First-principles data

## GaAs (gallium arsenide), H(i)-In(Ga)
HSE06 results
metastable transition level above valence band (+1/0): 1.28 eV
metastable transition level below conduction band (+1/0): 0.06 eV
metastable transition level above valence band (0/-1): 0.48 eV
metastable transition level below conduction band (0/-1): 0.87 eV

## RhSbS3 [Pnma], interstitial H, in the growth that favours it most
r2SCAN with HSE06 band edges results
formation energy with Fermi level at valence band top (charge +1): 0.47 eV
formation energy with Fermi level at valence band top (charge -1): 2.62 eV

## sinoite (disilicon dinitride oxide), H(i)-F(O)
HSE06 results
remark: the host may rearrange around F_O–H_i(0)
metastable transition level above valence band (+1/0): 0.84 eV
metastable transition level below conduction band (+1/0): 5.77 eV
metastable transition level above valence band (0/-1): 6.06 eV
metastable transition level below conduction band (0/-1): 0.55 eV

## type-I clathrate Ba4Si23(110) slab, a half layer of BaSi termination above Si
r2SCAN results
outer atoms move out from slab middle (Ba): -0.14 Å
outer atoms move out from slab middle (Si): 0.00 Å

## Na2Ga2GeO6 [C2/m, no. 12], V(Na)
r2SCAN with HSE06 band edges results
remark: further charges may be stable
zero phonon line (electron capture at charge 0): 3.88 eV
relaxation energy (electron capture at charge 0): 1.33 eV
mean phonon energy (electron capture at charge 0): 61 meV
lower bound on the Huang Rhys factor (electron capture at charge 0): 21.8
classical barrier to nonradiative capture (electron capture at charge 0): 1.23 eV
emission peak if radiative (electron capture at charge 0): 2.56 eV

## YbPdPb [P-62m], (10-10) surface, ending in half a plane of YbPdPb over Pb
r2SCAN results
work function: 3.77 eV

## hexagonal molybdenum phosphide, Fe in dilute solid solution
r2SCAN results
remark: it replaces Mo; with a chemical potential of -1.16 eV for the replaced atom
heat of solution from its element: 0.31 eV

## BeSiAsP [I212121, no. 24], V(P)
r2SCAN with HSE06 band edges results
unpaired electrons (charge +1): 0.00
unpaired electrons (charge 0): 1
unpaired electrons (charge -1): 0.00

## Ca2Pd3In intermetallic [R-3m, no. 166], (10-11) slab, Ca termination above Pd2In
r2SCAN results
work function: 2.17 eV

## α-quartz silica, P diffusing interstitially, 1+ charge state
r2SCAN results
remark: The lowest form's or the saddle's largest moves, in the smaller cell and then in HSE06, add up to over 0.8 Å, so HSE06's value is less sure
migration barrier (along [0 0 1]): 0.98 eV
upper bound on the migration barrier (in all three dimensions): 1.11 eV

## YInO3 (yttrium indium oxide) [P63cm, no. 185], N(O), Wyckoff site 4b, x = 1/3, y = 2/3, z = 0.24
r2SCAN with HSE06 band edges results
zero phonon line (hole capture at charge -1): 1.96 eV
relaxation energy (hole capture at charge -1): 0.98 eV
mean phonon energy (hole capture at charge -1): 40 meV
lower bound on the Huang Rhys factor (hole capture at charge -1): 24.5
classical barrier to nonradiative capture (hole capture at charge -1): 0.25 eV
emission peak if radiative (hole capture at charge -1): 0.98 eV

## TlHCO2 [Pnna], O vacancy, in equilibrium with the phases into which the crystal would decompose
r2SCAN with HSE06 band edges results
formation energy with Fermi level in mid gap: 2.68 eV